Relaxed structures from a DFT study of an adlayer of Me-amd on Al-terminated Ni2Al3(10-11)

They can include metastable forms and reference structures, such as a clean host or a free molecule. Learned potentials proposed many of the starting structures, and made any amorphous part.

A slab (Al96C8H18N4Ni48), relaxed in rev-vdW-DF2 with the first 80 atoms held:
174
Lattice="14.4624 0 0 -5.5086 13.3723 0 0 0 27.5" pbc="T T F"
Al 3.022 0.398 6
Al 11.372 2.069 6
Al 5.26 3.741 6
Al -0.852 5.412 6
Al 7.498 7.084 6
Al 1.386 8.755 6
Al 9.737 10.427 6
Al 3.625 12.099 6
Al 5.679 1.039 6.108
Al 8.526 1.554 6.054
Al -0.432 2.711 6.108
Al 2.414 3.226 6.054
Al 7.918 4.382 6.108
Al 10.764 4.897 6.054
Al 1.806 6.054 6.108
Al 4.652 6.569 6.054
Al 10.156 7.725 6.108
Al -1.46 8.24 6.054
Al 4.044 9.397 6.108
Al 6.891 9.912 6.054
Al -2.068 11.068 6.108
Al 0.779 11.583 6.054
Al 6.283 12.74 6.108
Al -5.333 13.255 6.054
Ni 1.365 1.507 7.418
Ni 9.716 3.178 7.418
Ni 3.604 4.85 7.418
Ni -2.508 6.521 7.418
Ni 5.842 8.193 7.418
Ni -0.27 9.864 7.418
Ni 8.081 11.536 7.418
Ni 1.969 13.207 7.418
Ni 10.133 0.478 7.528
Ni 4.022 2.149 7.528
Ni 12.372 3.821 7.528
Ni 6.26 5.492 7.528
Ni 0.148 7.164 7.528
Ni 8.498 8.835 7.528
Ni 2.386 10.507 7.528
Ni -3.725 12.178 7.528
Al 5.819 0.945 8.839
Al -0.292 2.617 8.839
Al 8.058 4.288 8.839
Al 1.946 5.96 8.839
Al 10.296 7.631 8.839
Al 4.184 9.303 8.839
Al -1.928 10.974 8.839
Al 6.423 12.646 8.839
Al 2.973 0.43 8.892
Al 8.477 1.587 8.946
Al 11.324 2.102 8.892
Al 2.365 3.258 8.946
Al 5.212 3.773 8.892
Al 10.716 4.929 8.946
Al -0.9 5.445 8.892
Al 4.604 6.601 8.946
Al 7.45 7.116 8.892
Al -1.508 8.273 8.946
Al 1.338 8.788 8.892
Al 6.843 9.944 8.946
Al 9.689 10.459 8.892
Al 0.73 11.616 8.946
Al 3.577 12.131 8.892
Al -5.381 13.287 8.946
Ni 10.275 0.383 10.257
Ni 4.163 2.054 10.257
Ni 12.514 3.726 10.257
Ni 6.402 5.397 10.257
Ni 0.29 7.069 10.257
Ni 8.64 8.74 10.257
Ni 2.529 10.412 10.257
Ni -3.583 12.083 10.257
Ni 12.932 1.025 10.366
Ni 6.82 2.696 10.366
Ni 0.708 4.368 10.366
Ni 9.058 6.04 10.366
Ni 2.946 7.711 10.366
Ni -3.166 9.383 10.366
Ni 5.185 11.054 10.366
Ni -0.927 12.726 10.366
Al 2.485 3.185 11.643
Al 10.831 4.83 11.643
Al -1.388 8.181 11.643
Al 6.959 9.863 11.634
Al 5.808 0.963 11.704
Al 8.625 1.505 11.688
Al -0.308 2.632 11.71
Al 5.143 3.793 11.734
Al 1.92 5.983 11.722
Al 4.745 6.508 11.699
Al 7.41 7.173 11.724
Al 10.276 7.629 11.713
Al 4.141 9.342 11.748
Al -1.967 11.002 11.729
Al 0.852 11.534 11.659
Al 3.507 12.178 11.707
Al -5.249 13.189 11.651
Al 2.939 0.464 11.784
Al 11.295 2.131 11.761
Al 8.006 4.33 11.767
Al -0.94 5.465 11.79
Al 1.286 8.811 11.759
Al 9.653 10.468 11.784
Al 6.368 12.664 11.752
Ni 13.104 0.896 13.171
Ni 7.007 2.613 13.205
Ni 0.888 4.247 13.226
Ni 3.115 7.641 13.205
Ni -2.993 9.255 13.205
Ni 5.381 10.897 13.246
Ni -0.755 12.624 13.221
Ni 1.282 1.58 13.295
Ni 9.632 3.175 13.264
Ni 3.525 4.96 13.294
Ni 9.244 5.873 13.252
Ni -2.603 6.573 13.296
Ni 5.733 8.217 13.254
Ni -0.355 9.937 13.251
Ni 8.013 11.565 13.281
Ni 1.877 13.312 13.287
Al 7.353 6.86 14.344
Al 3.673 12.158 14.334
Al 5.527 1.204 14.422
Al 11.309 1.927 14.446
Al -0.572 2.764 14.447
Al 2.809 3.028 14.381
Al 5.41 3.964 14.357
Al 11.09 4.627 14.383
Al 9.97 7.797 14.428
Al -1.173 8.068 14.414
Al 1.423 8.81 14.446
Al 7.252 9.601 14.369
Al 1.063 11.434 14.442
Al -5.115 13.107 14.447
Al 3.003 0.353 14.502
Al -0.829 5.415 14.511
Al 1.717 6.139 14.459
Al 9.793 10.451 14.505
Al -2.094 11.087 14.502
Al 6.29 12.718 14.541
Al 4.101 9.393 14.647
Al 8.602 1.473 14.681
Al 8.065 4.29 14.708
Al 4.689 6.555 14.714
N 8.364 1.723 16.609
N 8.36 4.06 16.627
N 4.372 6.81 16.625
N 4.313 9.148 16.579
H 4.732 11.197 16.715
H 2.417 13.054 16.742
H 4.572 4.732 16.815
H 8.241 6.148 16.779
C 8.439 2.886 17.271
C 4.254 7.989 17.252
C 8.261 0.495 17.402
C 8.442 5.284 17.429
C 4.313 5.596 17.445
C 4.382 10.382 17.367
H 9.232 0.191 17.832
H 3.303 5.411 17.849
H 3.396 10.682 17.767
H 9.446 5.435 17.863
H 7.52 0.586 18.212
H 7.697 5.301 18.242
H 5.1 10.304 18.199
H 5.031 5.623 18.281
C 4.039 8.004 18.747
C 8.608 2.88 18.772
H 9.08 1.957 19.12
H 9.225 3.722 19.102
H 3.411 7.163 19.059
H 3.555 8.928 19.076
H 7.63 2.971 19.274
H 4.999 7.915 19.284

A slab (Al96C8H18N4Ni48), relaxed in rev-vdW-DF2 with the first 80 atoms held:
174
Lattice="14.4624 0 0 -5.5086 13.3723 0 0 0 27.5" pbc="T T F"
Al 3.022 0.398 6
Al 11.372 2.069 6
Al 5.26 3.741 6
Al -0.852 5.412 6
Al 7.498 7.084 6
Al 1.386 8.755 6
Al 9.737 10.427 6
Al 3.625 12.099 6
Al 5.679 1.039 6.108
Al 8.526 1.554 6.054
Al -0.432 2.711 6.108
Al 2.414 3.226 6.054
Al 7.918 4.382 6.108
Al 10.764 4.897 6.054
Al 1.806 6.054 6.108
Al 4.652 6.569 6.054
Al 10.156 7.725 6.108
Al -1.46 8.24 6.054
Al 4.044 9.397 6.108
Al 6.891 9.912 6.054
Al -2.068 11.068 6.108
Al 0.779 11.583 6.054
Al 6.283 12.74 6.108
Al -5.333 13.255 6.054
Ni 1.365 1.507 7.418
Ni 9.716 3.178 7.418
Ni 3.604 4.85 7.418
Ni -2.508 6.521 7.418
Ni 5.842 8.193 7.418
Ni -0.27 9.864 7.418
Ni 8.081 11.536 7.418
Ni 1.969 13.207 7.418
Ni 10.133 0.478 7.528
Ni 4.022 2.149 7.528
Ni 12.372 3.821 7.528
Ni 6.26 5.492 7.528
Ni 0.148 7.164 7.528
Ni 8.498 8.835 7.528
Ni 2.386 10.507 7.528
Ni -3.725 12.178 7.528
Al 5.819 0.945 8.839
Al -0.292 2.617 8.839
Al 8.058 4.288 8.839
Al 1.946 5.96 8.839
Al 10.296 7.631 8.839
Al 4.184 9.303 8.839
Al -1.928 10.974 8.839
Al 6.423 12.646 8.839
Al 2.973 0.43 8.892
Al 8.477 1.587 8.946
Al 11.324 2.102 8.892
Al 2.365 3.258 8.946
Al 5.212 3.773 8.892
Al 10.716 4.929 8.946
Al -0.9 5.445 8.892
Al 4.604 6.601 8.946
Al 7.45 7.116 8.892
Al -1.508 8.273 8.946
Al 1.338 8.788 8.892
Al 6.843 9.944 8.946
Al 9.689 10.459 8.892
Al 0.73 11.616 8.946
Al 3.577 12.131 8.892
Al -5.381 13.287 8.946
Ni 10.275 0.383 10.257
Ni 4.163 2.054 10.257
Ni 12.514 3.726 10.257
Ni 6.402 5.397 10.257
Ni 0.29 7.069 10.257
Ni 8.64 8.74 10.257
Ni 2.529 10.412 10.257
Ni -3.583 12.083 10.257
Ni 12.932 1.025 10.366
Ni 6.82 2.696 10.366
Ni 0.708 4.368 10.366
Ni 9.058 6.04 10.366
Ni 2.946 7.711 10.366
Ni -3.166 9.383 10.366
Ni 5.185 11.054 10.366
Ni -0.927 12.726 10.366
Al 8.596 1.515 11.639
Al 4.731 6.539 11.639
Al -1.408 8.167 11.633
Al -5.261 13.214 11.634
Al 5.782 0.977 11.731
Al -0.345 2.645 11.75
Al 2.503 3.168 11.654
Al 8.054 4.302 11.707
Al 10.865 4.836 11.699
Al 1.94 5.979 11.711
Al 1.27 8.805 11.742
Al 6.979 9.842 11.701
Al 9.637 10.522 11.716
Al -1.95 10.973 11.704
Al 0.865 11.528 11.665
Al 6.404 12.651 11.704
Al 2.938 0.445 11.78
Al 11.264 2.122 11.751
Al 5.183 3.812 11.787
Al -0.927 5.476 11.761
Al 7.396 7.126 11.754
Al 10.244 7.674 11.77
Al 4.123 9.334 11.766
Al 3.541 12.176 11.761
Ni 13.122 0.897 13.208
Ni 7.004 2.583 13.227
Ni 0.882 4.248 13.172
Ni 9.249 5.963 13.212
Ni -2.974 9.218 13.25
Ni 5.317 10.93 13.209
Ni -0.771 12.609 13.193
Ni 1.296 1.538 13.276
Ni 9.631 3.276 13.312
Ni 3.522 4.923 13.298
Ni -2.589 6.52 13.264
Ni 3.16 7.594 13.268
Ni 5.793 8.29 13.26
Ni -0.375 9.925 13.271
Ni 7.946 11.578 13.291
Ni 1.881 13.269 13.254
Al 9.587 10.197 14.323
Al 8.895 1.323 14.373
Al 11.475 2.199 14.411
Al 7.753 4.554 14.411
Al -0.928 5.256 14.446
Al 1.634 6.15 14.425
Al 5.092 6.347 14.36
Al 7.658 7.315 14.402
Al -1.076 7.954 14.356
Al 1.462 8.854 14.405
Al -2.26 11.147 14.421
Al 3.558 11.995 14.446
Al 6.104 12.863 14.416
Al -4.985 12.96 14.371
Al 3.074 0.431 14.501
Al 5.658 1.051 14.508
Al 2.623 3.087 14.453
Al 5.237 3.677 14.503
Al 0.956 11.461 14.487
Al -0.392 2.681 14.558
Al 10.816 4.841 14.701
Al 10.325 7.643 14.717
Al 4.135 9.319 14.681
Al 6.927 9.912 14.723
N 10.561 5.088 16.622
N 10.689 7.417 16.625
N 4.45 9.176 16.605
N 6.562 10.166 16.626
H 9.966 3.086 16.75
H 2.836 7.846 16.722
H -3.675 9.507 16.745
H 8.467 11.025 16.767
C 10.706 6.247 17.279
C 5.468 9.74 17.271
C 10.354 3.871 17.414
C 3.402 8.514 17.388
C 10.903 8.637 17.407
C 7.61 10.813 17.421
H -2.541 8.689 17.831
H 2.68 9.23 17.82
H 7.278 11.778 17.843
H 11.293 3.49 17.854
H 9.613 4.021 18.214
H 3.821 7.892 18.195
H 10.174 8.742 18.228
H 7.966 10.171 18.244
C 10.884 6.248 18.778
C 5.387 9.911 18.768
H -2.834 6.993 19.079
H 4.361 9.832 19.135
H 5.78 10.892 19.064
H 11.208 5.273 19.152
H 9.938 6.511 19.282
H 5.996 9.15 19.284

A slab (Al96C8H18N4Ni48), relaxed in rev-vdW-DF2 with the first 80 atoms held:
174
Lattice="14.4624 0 0 -5.5086 13.3723 0 0 0 27.5" pbc="T T F"
Al 3.022 0.398 6
Al 11.372 2.069 6
Al 5.26 3.741 6
Al -0.852 5.412 6
Al 7.498 7.084 6
Al 1.386 8.755 6
Al 9.737 10.427 6
Al 3.625 12.099 6
Al 5.679 1.039 6.108
Al 8.526 1.554 6.054
Al -0.432 2.711 6.108
Al 2.414 3.226 6.054
Al 7.918 4.382 6.108
Al 10.764 4.897 6.054
Al 1.806 6.054 6.108
Al 4.652 6.569 6.054
Al 10.156 7.725 6.108
Al -1.46 8.24 6.054
Al 4.044 9.397 6.108
Al 6.891 9.912 6.054
Al -2.068 11.068 6.108
Al 0.779 11.583 6.054
Al 6.283 12.74 6.108
Al -5.333 13.255 6.054
Ni 1.365 1.507 7.418
Ni 9.716 3.178 7.418
Ni 3.604 4.85 7.418
Ni -2.508 6.521 7.418
Ni 5.842 8.193 7.418
Ni -0.27 9.864 7.418
Ni 8.081 11.536 7.418
Ni 1.969 13.207 7.418
Ni 10.133 0.478 7.528
Ni 4.022 2.149 7.528
Ni 12.372 3.821 7.528
Ni 6.26 5.492 7.528
Ni 0.148 7.164 7.528
Ni 8.498 8.835 7.528
Ni 2.386 10.507 7.528
Ni -3.725 12.178 7.528
Al 5.819 0.945 8.839
Al -0.292 2.617 8.839
Al 8.058 4.288 8.839
Al 1.946 5.96 8.839
Al 10.296 7.631 8.839
Al 4.184 9.303 8.839
Al -1.928 10.974 8.839
Al 6.423 12.646 8.839
Al 2.973 0.43 8.892
Al 8.477 1.587 8.946
Al 11.324 2.102 8.892
Al 2.365 3.258 8.946
Al 5.212 3.773 8.892
Al 10.716 4.929 8.946
Al -0.9 5.445 8.892
Al 4.604 6.601 8.946
Al 7.45 7.116 8.892
Al -1.508 8.273 8.946
Al 1.338 8.788 8.892
Al 6.843 9.944 8.946
Al 9.689 10.459 8.892
Al 0.73 11.616 8.946
Al 3.577 12.131 8.892
Al -5.381 13.287 8.946
Ni 10.275 0.383 10.257
Ni 4.163 2.054 10.257
Ni 12.514 3.726 10.257
Ni 6.402 5.397 10.257
Ni 0.29 7.069 10.257
Ni 8.64 8.74 10.257
Ni 2.529 10.412 10.257
Ni -3.583 12.083 10.257
Ni 12.932 1.025 10.366
Ni 6.82 2.696 10.366
Ni 0.708 4.368 10.366
Ni 9.058 6.04 10.366
Ni 2.946 7.711 10.366
Ni -3.166 9.383 10.366
Ni 5.185 11.054 10.366
Ni -0.927 12.726 10.366
Al 8.593 1.487 11.643
Al 10.836 4.838 11.643
Al 4.72 6.519 11.634
Al -5.262 13.214 11.643
Al 2.905 0.45 11.735
Al -0.319 2.64 11.722
Al 2.507 3.165 11.699
Al 5.171 3.829 11.724
Al 8.038 4.286 11.713
Al 1.902 5.999 11.748
Al 10.257 7.659 11.729
Al -1.386 8.191 11.659
Al 1.269 8.835 11.706
Al 6.975 9.846 11.651
Al -1.939 10.992 11.704
Al 0.878 11.535 11.688
Al 6.407 12.661 11.71
Al 5.767 0.987 11.767
Al 11.284 2.121 11.79
Al -0.953 5.468 11.759
Al 7.414 7.125 11.784
Al 4.129 9.321 11.752
Al 9.655 10.493 11.784
Al 3.548 12.16 11.761
Ni 13.112 0.904 13.226
Ni 0.876 4.298 13.204
Ni 9.23 5.912 13.205
Ni 3.142 7.554 13.246
Ni -2.993 9.281 13.221
Ni 5.358 10.925 13.171
Ni -0.74 12.643 13.206
Ni 1.286 1.617 13.294
Ni 7.005 2.53 13.252
Ni 9.62 3.229 13.296
Ni 3.494 4.874 13.254
Ni -2.594 6.594 13.251
Ni 5.774 8.222 13.281
Ni -0.361 9.969 13.287
Ni 7.998 11.609 13.295
Ni 1.885 13.204 13.264
Al 5.114 3.516 14.344
Al 1.435 8.815 14.333
Al 3.172 0.622 14.357
Al 8.852 1.284 14.383
Al 7.73 4.454 14.428
Al 11.05 4.725 14.414
Al -0.817 5.466 14.446
Al 5.014 6.257 14.369
Al -1.174 8.09 14.441
Al 7.109 9.764 14.447
Al -2.22 11.233 14.422
Al 3.562 11.956 14.445
Al 6.144 12.793 14.447
Al -4.937 13.057 14.38
Al 11.395 2.072 14.511
Al -0.521 2.795 14.459
Al 7.555 7.108 14.505
Al 10.129 7.744 14.502
Al 4.051 9.375 14.542
Al 9.719 10.382 14.502
Al 1.861 6.051 14.646
Al 5.828 0.946 14.709
Al 2.449 3.213 14.714
Al 0.856 11.502 14.681
N 6.126 0.716 16.627
N 2.123 3.467 16.624
N 2.065 5.805 16.579
N 0.623 11.752 16.609
H 2.479 7.855 16.716
H 0.191 9.71 16.741
H 2.313 1.389 16.814
H 6.01 2.804 16.78
C 2.002 4.646 17.251
C 0.699 12.915 17.271
C 6.21 1.939 17.429
C 2.058 2.253 17.443
C 2.128 7.04 17.368
C 0.523 10.523 17.402
H 1.046 2.072 17.847
H 1.141 7.338 17.765
H 1.495 10.221 17.833
H 7.214 2.089 17.864
H 5.464 1.958 18.242
H 2.844 6.963 18.201
H -0.22 10.611 18.21
H 2.775 2.277 18.281
C 1.778 4.659 18.745
C 0.87 12.911 18.771
H 1.132 3.827 19.047
H 7.012 0.371 19.097
H 1.31 5.589 19.076
H 1.324 11.98 19.124
H 2.732 4.547 19.288
H -0.105 13.023 19.275

A slab (Al96C8H18N4Ni48), relaxed in rev-vdW-DF2 with the first 80 atoms held:
174
Lattice="14.4624 0 0 -5.5086 13.3723 0 0 0 27.5" pbc="T T F"
Al 3.022 0.398 6
Al 11.372 2.069 6
Al 5.26 3.741 6
Al -0.852 5.412 6
Al 7.498 7.084 6
Al 1.386 8.755 6
Al 9.737 10.427 6
Al 3.625 12.099 6
Al 5.679 1.039 6.108
Al 8.526 1.554 6.054
Al -0.432 2.711 6.108
Al 2.414 3.226 6.054
Al 7.918 4.382 6.108
Al 10.764 4.897 6.054
Al 1.806 6.054 6.108
Al 4.652 6.569 6.054
Al 10.156 7.725 6.108
Al -1.46 8.24 6.054
Al 4.044 9.397 6.108
Al 6.891 9.912 6.054
Al -2.068 11.068 6.108
Al 0.779 11.583 6.054
Al 6.283 12.74 6.108
Al -5.333 13.255 6.054
Ni 1.365 1.507 7.418
Ni 9.716 3.178 7.418
Ni 3.604 4.85 7.418
Ni -2.508 6.521 7.418
Ni 5.842 8.193 7.418
Ni -0.27 9.864 7.418
Ni 8.081 11.536 7.418
Ni 1.969 13.207 7.418
Ni 10.133 0.478 7.528
Ni 4.022 2.149 7.528
Ni 12.372 3.821 7.528
Ni 6.26 5.492 7.528
Ni 0.148 7.164 7.528
Ni 8.498 8.835 7.528
Ni 2.386 10.507 7.528
Ni -3.725 12.178 7.528
Al 5.819 0.945 8.839
Al -0.292 2.617 8.839
Al 8.058 4.288 8.839
Al 1.946 5.96 8.839
Al 10.296 7.631 8.839
Al 4.184 9.303 8.839
Al -1.928 10.974 8.839
Al 6.423 12.646 8.839
Al 2.973 0.43 8.892
Al 8.477 1.587 8.946
Al 11.324 2.102 8.892
Al 2.365 3.258 8.946
Al 5.212 3.773 8.892
Al 10.716 4.929 8.946
Al -0.9 5.445 8.892
Al 4.604 6.601 8.946
Al 7.45 7.116 8.892
Al -1.508 8.273 8.946
Al 1.338 8.788 8.892
Al 6.843 9.944 8.946
Al 9.689 10.459 8.892
Al 0.73 11.616 8.946
Al 3.577 12.131 8.892
Al -5.381 13.287 8.946
Ni 10.275 0.383 10.257
Ni 4.163 2.054 10.257
Ni 12.514 3.726 10.257
Ni 6.402 5.397 10.257
Ni 0.29 7.069 10.257
Ni 8.64 8.74 10.257
Ni 2.529 10.412 10.257
Ni -3.583 12.083 10.257
Ni 12.932 1.025 10.366
Ni 6.82 2.696 10.366
Ni 0.708 4.368 10.366
Ni 9.058 6.04 10.366
Ni 2.946 7.711 10.366
Ni -3.166 9.383 10.366
Ni 5.185 11.054 10.366
Ni -0.927 12.726 10.366
Al 2.477 3.175 11.639
Al 10.822 4.836 11.639
Al 6.978 9.892 11.633
Al 0.844 11.532 11.634
Al 5.808 0.961 11.704
Al 8.624 1.499 11.701
Al -0.306 2.615 11.707
Al 1.902 5.982 11.731
Al 4.737 6.51 11.665
Al 7.408 7.173 11.742
Al 10.277 7.63 11.711
Al -1.372 8.179 11.654
Al 4.177 9.324 11.704
Al -1.974 11.012 11.75
Al 3.499 12.154 11.716
Al -5.238 13.185 11.699
Al 2.932 0.477 11.751
Al 11.294 2.148 11.754
Al 5.157 3.789 11.761
Al 8.006 4.333 11.766
Al -0.947 5.457 11.787
Al 1.311 8.815 11.78
Al 9.65 10.473 11.761
Al 6.364 12.679 11.77
Ni 13.075 0.877 13.213
Ni 6.985 2.621 13.209
Ni 0.883 4.24 13.227
Ni 3.113 7.611 13.193
Ni -2.988 9.267 13.172
Ni 5.409 10.94 13.25
Ni -0.737 12.598 13.208
Ni 1.242 1.547 13.313
Ni 9.608 3.187 13.26
Ni 3.514 4.908 13.255
Ni 9.249 5.886 13.268
Ni -2.606 6.569 13.298
Ni 5.746 8.266 13.271
Ni -0.326 9.917 13.276
Ni 8.051 11.611 13.263
Ni 1.878 13.316 13.291
Al 3.78 12.325 14.323
Al 2.942 0.253 14.412
Al 5.498 1.157 14.416
Al 11.219 1.833 14.402
Al -0.654 2.798 14.411
Al 2.768 2.973 14.373
Al 5.33 3.842 14.446
Al 11.138 4.574 14.359
Al 7.436 6.976 14.405
Al 10.002 7.847 14.425
Al 3.898 9.545 14.421
Al 7.301 9.666 14.356
Al 9.852 10.556 14.446
Al 1.184 11.374 14.371
Al -0.801 5.457 14.503
Al 1.787 6.069 14.507
Al 4.833 6.451 14.487
Al -1.252 8.099 14.452
Al 1.375 8.695 14.501
Al -2.025 11.042 14.558
Al 8.539 1.52 14.723
Al 8.025 4.328 14.682
Al 6.423 12.614 14.718
Al -5.262 13.227 14.7
N 8.167 1.761 16.627
N 8.279 4.091 16.606
N 6.772 12.358 16.624
N 8.877 13.363 16.622
H 8.888 6.092 16.72
H 4.875 11.476 16.745
H 1.545 1.306 16.754
H 2.586 13.045 16.768
C 8.145 2.936 17.271
C 7.862 12.784 17.278
C 7.968 0.547 17.421
C 0.971 0.642 17.415
C 8.492 5.313 17.388
C 5.726 11.694 17.405
H 6.95 0.488 17.846
H 7.556 5.705 17.825
H 6.065 10.728 17.821
H -3.825 13.289 17.847
H 8.698 0.461 18.243
H 0.552 1.263 18.221
H 9.232 5.165 18.19
H 5.356 12.323 18.231
C 7.955 2.941 18.769
C 7.934 12.609 18.776
H 7.173 2.227 19.056
H 7.667 3.927 19.143
H 7.525 11.636 19.072
H 8.961 12.673 19.145
H 12.846 0.011 19.287
H 8.88 2.634 19.284

A slab (Al96C12H27N6Ni48), relaxed in rev-vdW-DF2 with the first 80 atoms held:
189
Lattice="14.4624 0 0 -5.5086 13.3723 0 0 0 27.5" pbc="T T F"
Al 3.022 0.398 6
Al 11.372 2.069 6
Al 5.26 3.741 6
Al -0.852 5.412 6
Al 7.498 7.084 6
Al 1.386 8.755 6
Al 9.737 10.427 6
Al 3.625 12.099 6
Al 5.679 1.039 6.108
Al 8.526 1.554 6.054
Al -0.432 2.711 6.108
Al 2.414 3.226 6.054
Al 7.918 4.382 6.108
Al 10.764 4.897 6.054
Al 1.806 6.054 6.108
Al 4.652 6.569 6.054
Al 10.156 7.725 6.108
Al -1.46 8.24 6.054
Al 4.044 9.397 6.108
Al 6.891 9.912 6.054
Al -2.068 11.068 6.108
Al 0.779 11.583 6.054
Al 6.283 12.74 6.108
Al -5.333 13.255 6.054
Ni 1.365 1.507 7.418
Ni 9.716 3.178 7.418
Ni 3.604 4.85 7.418
Ni -2.508 6.521 7.418
Ni 5.842 8.193 7.418
Ni -0.27 9.864 7.418
Ni 8.081 11.536 7.418
Ni 1.969 13.207 7.418
Ni 10.133 0.478 7.528
Ni 4.022 2.149 7.528
Ni 12.372 3.821 7.528
Ni 6.26 5.492 7.528
Ni 0.148 7.164 7.528
Ni 8.498 8.835 7.528
Ni 2.386 10.507 7.528
Ni -3.725 12.178 7.528
Al 5.819 0.945 8.839
Al -0.292 2.617 8.839
Al 8.058 4.288 8.839
Al 1.946 5.96 8.839
Al 10.296 7.631 8.839
Al 4.184 9.303 8.839
Al -1.928 10.974 8.839
Al 6.423 12.646 8.839
Al 2.973 0.43 8.892
Al 8.477 1.587 8.946
Al 11.324 2.102 8.892
Al 2.365 3.258 8.946
Al 5.212 3.773 8.892
Al 10.716 4.929 8.946
Al -0.9 5.445 8.892
Al 4.604 6.601 8.946
Al 7.45 7.116 8.892
Al -1.508 8.273 8.946
Al 1.338 8.788 8.892
Al 6.843 9.944 8.946
Al 9.689 10.459 8.892
Al 0.73 11.616 8.946
Al 3.577 12.131 8.892
Al -5.381 13.287 8.946
Ni 10.275 0.383 10.257
Ni 4.163 2.054 10.257
Ni 12.514 3.726 10.257
Ni 6.402 5.397 10.257
Ni 0.29 7.069 10.257
Ni 8.64 8.74 10.257
Ni 2.529 10.412 10.257
Ni -3.583 12.083 10.257
Ni 12.932 1.025 10.366
Ni 6.82 2.696 10.366
Ni 0.708 4.368 10.366
Ni 9.058 6.04 10.366
Ni 2.946 7.711 10.366
Ni -3.166 9.383 10.366
Ni 5.185 11.054 10.366
Ni -0.927 12.726 10.366
Al 10.832 4.829 11.646
Al -1.39 8.192 11.646
Al 6.958 9.857 11.631
Al -5.258 13.187 11.643
Al 5.787 0.983 11.748
Al 8.612 1.498 11.692
Al -0.322 2.642 11.711
Al 2.482 3.183 11.65
Al 5.134 3.809 11.709
Al 1.927 5.98 11.705
Al 4.747 6.513 11.693
Al 7.416 7.166 11.729
Al 10.274 7.632 11.718
Al 1.266 8.813 11.731
Al -1.957 10.998 11.725
Al 0.878 11.537 11.71
Al 3.523 12.189 11.709
Al 6.383 12.653 11.73
Al 2.92 0.461 11.752
Al 11.288 2.124 11.756
Al 7.994 4.316 11.779
Al -0.939 5.471 11.792
Al 4.132 9.349 11.758
Al 9.653 10.471 11.793
Ni 13.105 0.895 13.163
Ni 1.268 1.586 13.25
Ni 0.887 4.26 13.233
Ni 9.233 5.87 13.244
Ni 3.125 7.643 13.197
Ni 5.741 8.199 13.249
Ni -2.992 9.253 13.22
Ni 5.384 10.884 13.24
Ni -0.768 12.652 13.196
Ni 7.006 2.57 13.262
Ni 9.642 3.18 13.252
Ni 3.505 4.966 13.28
Ni -2.594 6.59 13.301
Ni -0.343 9.981 13.288
Ni 7.994 11.573 13.294
Ni 1.874 13.28 13.295
Al 5.377 3.922 14.313
Al 3.546 11.977 14.318
Al 3.009 0.405 14.432
Al 11.364 1.994 14.442
Al 2.775 3.04 14.401
Al 11.056 4.668 14.394
Al 1.666 6.216 14.419
Al 7.355 6.844 14.351
Al 9.968 7.789 14.436
Al -1.087 8.063 14.389
Al 1.52 8.976 14.356
Al 7.255 9.59 14.358
Al -5.098 13.107 14.426
Al -0.525 2.746 14.462
Al -0.846 5.398 14.517
Al 9.778 10.446 14.516
Al -2.131 11.126 14.473
Al 6.176 12.766 14.478
Al 5.66 1.068 14.611
Al 8.697 1.411 14.64
Al 8.05 4.257 14.705
Al 4.687 6.522 14.704
Al 4.173 9.349 14.685
Al 0.853 11.592 14.7
N 5.658 0.782 16.558
N 8.677 1.705 16.59
N 8.408 4.03 16.618
N 4.351 6.772 16.62
N 4.444 9.104 16.613
N 0.452 11.832 16.606
H 4.153 4.695 16.727
H 4.922 11.14 16.693
H 5.88 2.85 16.781
H 2.951 13.011 16.813
H 7.843 6.031 16.87
H 1.015 9.835 16.878
C 8.724 2.879 17.231
C 0.112 12.982 17.207
C 4.359 7.942 17.275
C 8.845 0.491 17.391
C 5.485 1.998 17.356
C 8.366 5.245 17.437
C 4.178 5.553 17.411
C 4.64 10.333 17.386
C 0.483 10.622 17.432
H 9.907 0.281 17.619
H 4.423 2.213 17.575
H 9.371 5.635 17.677
H -0.527 10.234 17.658
H 3.721 10.656 17.909
H 3.228 5.549 17.972
H 5.008 5.393 18.124
H 5.457 10.237 18.12
H 8.276 0.535 18.335
H 6.047 1.955 18.304
H 7.81 5.093 18.378
H 1.021 10.78 18.382
C -0.353 12.943 18.646
C 9.165 2.917 18.678
C 4.25 7.922 18.781
H -0.925 12.027 18.838
H 4.513 0.425 18.88
H 9.829 2.078 18.909
H 9.704 3.845 18.896
H 3.379 7.325 19.087
H 5.136 7.444 19.229
H 4.144 8.919 19.211
H 0.496 12.954 19.35
H 8.304 2.865 19.366
